Ge7C in C2/m, neutral V_Ge (site 1 of 5), 32-atom cell, C-rich | PBEsol | defect formation energy: 1.98 eV
Ge2CO2 in I-4m2, neutral O vacancy, 25-atom cell, from the pure elements | SevenNet-0+D3(BJ) (machine-learned potential) | defect formation energy: 2.70 eV
trigonal Te in P3121, neutral Te vacancy, 27-atom cell, from the pure elements | PBE+D4 (remark: doubtful: it includes the strain energy of another functional's geometry) | defect formation energy: 0.75 eV; vs experimental value: Te (P3121): vacancy formation energy = 0.8 eV (single crystal, approximate, from quenched-in acceptor concentration attributed to vacancies, quenching)
CsKBrI in Pmm2, neutral V_K, under +1% of biaxial strain in the (100) plane (on the ordered crystal's own axes), 32-atom cell, from the pure elements | PET-OMat-S (machine-learned potential) | defect formation energy: 2.50 eV